Simulation summary

1. VRh2Sn [I4/mmm], (100) surface, 4.0 Å film: PBEsol mean nearest-neighbour distance 2.580 Å, extent of the slab's atomic coordinates along the surface normal 3.070 Å, shortest nearest-neighbor distance 2.514 Å
2. orthorhombic ordered Ge0.5Si0.5O2 [Cmmm, #65], (100)-oriented surface, d_slab = 6.1 Å: PBE mean nearest-neighbour distance 1.755 Å, extent of the slab's atomic coordinates along the surface normal 5.850 Å, shortest nearest-neighbor distance 1.672 Å